First-principles data

Formula & System & Method & Total intrinsic atomic orbital charge on the outer waters [e] \\
\hline
[Sn(HSO4)(SO4)(OH)(H2O)3] in aqueous solution & octahedral, singlet, ligand bound by 2 sulfuryl O, protonated at sulfuryl O; ligand, in any protonation state: sulfate & ωB97M-V/SMD//B3LYP-D4 with 12 explicit outer waters & 0.34 \\
[ReO3(C2H4NO2)(H2O)] in aqueous solution & octahedral, singlet, ligand bound by 1 amine N and 1 carboxyl O; ligand, in any protonation state: glycinate & ωB97M-V/SMD//B3LYP-D4 with 12 explicit outer waters & 0.06 \\
aqueous species Hg(C2H8N2)2²⁺ & roughly tetrahedral, singlet, ligand bound by 4 amine N; ligand, in any protonation state: ethylenediamine & ωB97M-V/SMD//B3LYP-D4 with 12 explicit outer waters & 0.23 \\
aqueous [Ru(C2H3O2)2(H2O)4] & octahedral, singlet, ligand bound by 2 carboxyl O; ligand, in any protonation state: acetate & ωB97M-V/SMD//B3LYP-D4 with 12 explicit outer waters & -0.07 \\